According to r²SCAN+rVV10, neutral Vac_Te in trigonal GST-147 has a change of the net moment by a vacancy of 0.00 μB.
At the r²SCAN+rVV10 level, a neutral O vacancy in PbTeO3 (space group P21/m) shows a change of the net moment by a vacancy of 0.00 μB.
At the DFT-r2SCAN level, a neutral O vacancy in lammerite (Cu3(AsO4)2) (space group P21/c) shows a change of the net moment by a vacancy of 0.00 μB.
According to DFT-r2SCAN, neutral Vac_Ag in trigonal CaAg₂S₂ (space group P3̄m1, #164) has a change of the net moment by a vacancy of 0.00 μB.
At the DFT-r2SCAN level, neutral Vac_O in monoclinic Ti₂WO₆ (space group P2₁/c, #14) shows a change of the net moment by a vacancy of 0.00 μB.
At the DFT-r2SCAN level, neutral Vac_Si in tetragonal NiSi₃P₄ (space group I4̄2m, #121) shows a change of the net moment by a vacancy of 0.00 μB.
According to DFT-r2SCAN, neutral Vac_O in α-nickel molybdate (space group C2/m, #12) has a change of the net moment by a vacancy of 0.00 μB.
At the DFT-r2SCAN level, a neutral O vacancy in Na4Sc3InSi8O24 (space group P2) shows a change of the net moment by a vacancy of 0.00 μB.
At the DFT-r2SCAN level, neutral Vac_In in monoclinic BaIn₂P₂ (space group P2₁/m, #11) shows a change of the net moment by a vacancy of 0.00 μB.
According to DFT-r2SCAN, neutral Vac_C in hexagonal Zr₄Al₃C₆ (space group P6₃/mmc, #194) has a change of the net moment by a vacancy of 0.00 μB.
According to r²SCAN+rVV10, a neutral Ag vacancy in AgCd2AlSe4 (space group I-42m) has a change of the net moment by a vacancy of 0.00 μB.
According to DFT-r2SCAN, neutral Vac_N in tetragonal CeIrSiN (space group P4/nmm, #129) has a change of the net moment by a vacancy of 1.82 μB.
At the DFT-r2SCAN level, neutral Vac_C in rhombohedral ThZrC₂ (space group R3̄m, #166) shows a change of the net moment by a vacancy of 0.86 μB.
According to r²SCAN+rVV10, neutral Vac_S in orthorhombic BiSbS₃ (space group Pnma, #62) has a change of the net moment by a vacancy of 0.00 μB.
At the r²SCAN+rVV10 level, neutral Vac_Ag in monoclinic AgAuTe₄ (space group P2/c, #13) shows a change of the net moment by a vacancy of 0.00 μB.
At the DFT-PBEsol level, neutral Vac_Ga in hexagonal Zr₃GaC₂ (space group P6₃/mmc, #194) shows a change of the net moment by a vacancy of 0.00 μB.